{"formula": "Cu2SiS3", "sg": "Imm2", "case": "(100) surface, 10.9 Å film", "xc": "HSE", "ionisation energy [eV]": 6.05}
{"formula": "ordered Mg₀.₂Zn₀.₈Se", "sg": "No. 82", "case": "(100) surface plane, 9.0 Å thick layer", "xc": "HSE", "ionisation energy [eV]": 6.30}
{"formula": "Zr₃Sr₂O₈", "sg": "No. 12", "case": "(110) surface plane, 16.9 Å thick layer", "xc": "BEEF-vdW", "ionisation energy [eV]": 5.85}
{"formula": "Tl2CdGeSe4", "sg": "I-42m", "case": "(001) surface, 6.7 Å film", "xc": "GGA-PBEsol", "ionisation energy [eV]": 5.33}
{"formula": "Ag2HgI4", "sg": "I-42m", "case": "(101) surface, 17.0 Å film", "xc": "GAM", "ionisation energy [eV]": 5.91}
{"formula": "Pb₂CaBr₆", "sg": "No. 12", "case": "freestanding sheet, 1L", "xc": "HSE", "ionisation energy [eV]": 7.62}
{"formula": "KIrSe2", "sg": "R-3m", "case": "(11-20) surface, 9.7 Å film", "xc": "N12-SX", "ionisation energy [eV]": 3.77}
{"formula": "ZnSeF", "sg": "No. 5", "case": "(100) surface plane, 13.6 Å thick layer", "xc": "GGA-PBEsol", "ionisation energy [eV]": 5.77}
{"formula": "MnBr₂", "sg": "No. 186", "case": "freestanding sheet, layer count 3", "xc": "LDA", "ionisation energy [eV]": 5.98}
{"formula": "YHOSe", "sg": "No. 11", "case": "(100) surface plane, 5.1 Å thick layer", "xc": "r²SCAN", "ionisation energy [eV]": 5.64}
{"formula": "ordered CdS₀.₅Se₀.₅", "sg": "No. 59", "case": "(100) surface plane, 3.9 Å thick layer", "xc": "rMS-RPBEl", "ionisation energy [eV]": 5.23}
{"formula": "Ag₂BaSiSe₂Te₂", "sg": "No. 42", "case": "(110) surface plane, 14.5 Å thick layer", "xc": "HSE", "ionisation energy [eV]": 5.55}
{"formula": "RbBa2TaO5", "sg": "Immm", "case": "(100) surface, 8.1 Å film", "xc": "LDA", "ionisation energy [eV]": 3.39}
{"formula": "Na₃BrI₂", "sg": "No. 139", "case": "(110) surface plane, 6.3 Å thick layer", "xc": "HSE", "ionisation energy [eV]": 6.92}
{"formula": "α-UO₃", "sg": "No. 164", "case": "(101̄0) surface plane, 19.5 Å thick layer", "xc": "TASK", "ionisation energy [eV]": 7.54}
{"formula": "Cu₂MgSe₂", "sg": "No. 166", "case": "(101̄1) surface plane, 10.0 Å thick layer", "xc": "GGA-PBEsol", "ionisation energy [eV]": 4.75}
{"formula": "Pb2Sn2S3Se", "sg": "R-3m", "case": "(10-10) surface, 4.8 Å film", "xc": "r²SCAN", "ionisation energy [eV]": 4.59}
{"formula": "ordered Cd₀.₂Zn₀.₈S₀.₆Te₀.₄", "sg": "No. 44", "case": "(100) surface plane, 8.1 Å thick layer", "xc": "HISS+SOC", "ionisation energy [eV]": 6.03}
{"formula": "SnLa₂I₂", "sg": "No. 164", "case": "freestanding sheet, layer count 3", "xc": "HSE06+D3", "ionisation energy [eV]": 4.70}
{"formula": "MgRbSbBr₆", "sg": "No. 149", "case": "(112̄0) surface plane, 14.1 Å thick layer", "xc": "HSEsol", "ionisation energy [eV]": 7.29}
{"formula": "PtS₂", "case": "neutral Pt on the S site in a sheet, periodic cell with 36 atoms", "xc": "vdW-DF-C09", "remark": "doubtful", "ionisation energy [eV]": 6.14}
{"formula": "RbGeVCl6", "sg": "P312", "case": "(11-20) surface, 6.5 Å film", "xc": "HSE", "ionisation energy [eV]": 7.02}
{"formula": "SbS₂", "sg": "No. 12", "case": "freestanding sheet, layer count 2", "xc": "TM", "ionisation energy [eV]": 4.84}
{"formula": "perovskite CoNaF₃", "case": "(100) surface plane, 11.2 Å thick layer", "xc": "r²SCAN", "remark": "not the ground state", "ionisation energy [eV]": 5.44}